DFT results

| Compound | Functional | Remark | Result |
|---|---|---|---|
| the (22-41)[1-100] symmetric tilt grain boundary in AlB2-type TiB2 | r2SCAN meta-GGA | not checked against measurements | reversible work of separation into plain, relaxed crystal faces 5.52 J/m²; bulk cleavage energy on the grain boundary planes 8.29 J/m² |
| the Σ3 (55-4)/(-1-18)[1-10] asymmetric tilt grain boundary in bcc W | r2SCAN meta-GGA | not checked against measurements | reversible work of separation into plain, relaxed crystal faces 6.57 J/m²; bulk cleavage energy on the grain boundary planes 8.12 J/m² |
| the Σ57 (871)[-111] symmetric tilt grain boundary in fcc Rh | r2SCAN meta-GGA | not checked against measurements; a lower structure may exist; may depend on the cell's size | reversible work of separation into plain, relaxed crystal faces 4.05 J/m² |
| twin boundary on the (201) plane of β-Ga2O3 | r2SCAN meta-GGA | not checked against measurements; may depend on the cell's size | reversible work of separation into plain, relaxed crystal faces 2.16 J/m² |
| (223) symmetrical tilt grain boundary with a Σ17 misorientation about [1-10] in face-centred cubic gold | r2SCAN meta-GGA | not checked against measurements | reversible work of separation into plain, relaxed crystal faces 1.62 J/m²; bulk cleavage energy on the grain boundary planes 1.90 J/m² |
| (20-23)[1-210] STGB in hcp Ti | r2SCAN meta-GGA | not checked against measurements; r2SCAN puts another bulk phase lower | reversible work of separation into plain, relaxed crystal faces 3.28 J/m² |
| (411) twin boundary in rutile SnO2 | r2SCAN meta-GGA | not checked against measurements; a lower structure may exist | reversible work of separation into plain, relaxed crystal faces 1.62 J/m² |
| (012) twin boundary of monoclinic HfO2 | r2SCAN meta-GGA | not checked against measurements; a lower structure may exist; may depend on the cell's size; the boundary is a wide layer | reversible work of separation into plain, relaxed crystal faces 2.16 J/m² |
| Σ9 (110) twist grain boundary in fcc Ir | r2SCAN meta-GGA | not checked against measurements | reversible work of separation into plain, relaxed crystal faces 4.28 J/m²; bulk cleavage energy on the grain boundary planes 6.31 J/m² |
| Σ3 (110) twist grain boundary in rock-salt TiC | r2SCAN meta-GGA | not checked against measurements | reversible work of separation into plain, relaxed crystal faces 4.95 J/m²; bulk cleavage energy on the grain boundary planes 7.81 J/m² |
| (43-73) twin interface in TaN (WC type) | r2SCAN meta-GGA | not checked against measurements | reversible work of separation into plain, relaxed crystal faces 4.30 J/m²; bulk cleavage energy on the grain boundary planes 7.05 J/m² |
| (771) grain boundary (Σ = 99, symmetric tilt about [1-10]) in f.c.c. silver | r2SCAN meta-GGA | not checked against measurements; a lower structure may exist; may depend on the cell's size | reversible work of separation into plain, relaxed crystal faces 1.79 J/m² |